Calculated properties

| crystal | symmetry | case | method | r_min(Ir–Si), charge state q = +1 [angstrom] | magnitude of the Ir displacement from its lattice site for defect charge +1 [angstrom] | r_min(Ir–Si), charge state q = 0 [angstrom] | magnitude of the Ir displacement from its lattice site for defect charge 0 [angstrom] | r_min(Ir–Si), charge state q = -1 [angstrom] | magnitude of the Ir displacement from its lattice site for defect charge -1 [angstrom] |
|---|---|---|---|---|---|---|---|---|---|
| zinc-blende GeSi | F-43m | Ir on Ge's site | r²SCAN | 2.34 | 0.05 | 2.31 | 0.08 | 2.28 | 0.23 |